Computed values

amorphous SiO2 with 4.1 OH per nm², reaction Ru(C6H6)(chd) → Ru(C6H6)* + chd (with further changes of bonds; Ru(C6H6)(chd) = (benzene)(1,3-cyclohexadiene)ruthenium), 1.45 nm² cell; rev-vdW-DF2//r2SCAN+rVV10 (remark: r2SCAN+rVV10 missed its lab check on barriers; a lower path may exist; one patch of a glass that a learned potential made; other bonds change too; the products lie above the transition state; the slab has a lower form); activation barrier (from the adsorbed state) 1.69 eV; transition-state energy (relative to the separated reactants) 0.73 eV
gaseous HfPh(OMe)3, name: trimethoxo(phenyl)hafnium; ωB97M-V//ωB97X-D3(BJ) (remark: not checked against measurements; the ion is at best metastable); adiabatic electron affinity -0.46 eV; anion vertical detachment energy 0.71 eV
amorphous InGaZnO4, Ga atom (bonded to 4 O; 2.15 Å from the defect) at an O vacancy (charge +2; the missing O was bonded to 1 Ga and 2 Zn; nearest metals Zn at 1.9 Å, Ga at 2.1 Å, Zn at 2.6 Å, Zn at 2.8 Å and Zn at 3.3 Å); HSE06 on r2SCAN geometries (remark: such values missed their lab check; a learned potential made the glass); quadrupole coupling C_Q of ⁷¹Ga 36.5 MHz
the transition state of the gas-phase protolysis TiCl4 + CH3CH(CH3)OH → Ti(CH3CH(CH3)O)Cl3 + HCl, singlet path; ωB97X-D3(BJ); magnitude of the imaginary frequency 866 cm-1; total Hirshfeld charge on the first reactant's atoms -0.13 e
bare Ru(0001) surface, reaction Ru(EtCp)(dmpd) → C14H19Ru* + H* (by C-H scission; Ru(EtCp)(dmpd) = (2,4-dimethylpentadienyl)(ethylcyclopentadienyl)ruthenium) at a full inhibitor layer of pyridine (bound by pyridine → pyridine*; 2.5 per nm²), surface cell area 1.57 nm², p = 10 Pa; transition-state theory on rev-vdW-DF2//r2SCAN+rVV10 (remark: not checked against measurements; assumes that the H is carried off; with estimated vibrations); log10 of the net rate per site in s⁻¹, ignoring competing reactions (150 °C) -14.2; log10 of the net rate per site in s⁻¹, ignoring competing reactions (250 °C) -11.7; log10 of the net rate per site in s⁻¹, ignoring competing reactions (350 °C) -10.0
one Re atom on free-standing monolayer 1H-WS2 with one S vacancy in the upper face, where it lands from above; r2SCAN+rVV10 (remark: this method missed its lab check); height above the sheet's mid-plane 1.88 Å
gas-phase reaction Mo(PhEt)(CO)3 → Mo(PhEt)(CO)2 + CO, PhEt: ethylbenzene; CCSD(T)//PBE0-D3(BJ); bond dissociation enthalpy at 298 K 210.9 kJ/mol
O–Hg pair (neutral atoms, isolated), lowest electronic state found, relative to the separated-atom limit; scalar-relativistic LDA (remark: not checked against measurements); interaction energy (1.8 Å apart) -1.474 eV; interaction energy (2 Å apart) -1.295 eV